At the one-shot HSE06 on r2SCAN+rVV10 orbitals and geometries level, a freestanding (001)-oriented HfO₂ thin film 6 cation layers thick, cut from the ferroelectric orthorhombic Pca2_1 phase (1 × (2 Cl in place of one O) on each side of the 26 Å² cell, polar c-axis, sides named by the as-cut polarization direction) (remark: not checked against measurements; the film left that phase as it relaxed, and what it became depends on the search; the k-mesh can miss a band edge) shows an ionisation energy of the positively polarised face of 8.58 eV, an IP (P⁻ surface) of 8.68 eV, an EA (positive polar face) of 3.43 eV, an electron affinity χ of the negatively poled surface of 3.54 eV and a theoretical bandgap energy (counting any surface states) of 5.2 eV.
According to one-shot HSE06 on r2SCAN+rVV10 orbitals and geometries, a freestanding (001)-oriented tetragonal Hf₀.₅Zr₀.₅O₂ (P42/nmc) thin film with a thickness of 6 cation layers (indexed on a 3.6 × 3.6 × 5.2 Å cell, Hf and Zr in alternate planes, at +3% biaxial strain, bare, held to its symmetry) (remark: this method missed its lab check; keeps its phase only while its symmetry is held; the k-mesh can miss a band edge) has a bulk-referenced ionization potential (average of the two surfaces) of 8.51 eV.